DFT results

Formula & Space group & System & Functional & Remark & Distance between Ti and its nearest neighbor O in the -2 charge state [Å] \\
\hline
B-ditantalum pentoxide & #15 & point defect Ti$_{\mathrm{i}}$ & hybrid DFT (HSE06) & this charge state isn't settled & 2.03 \\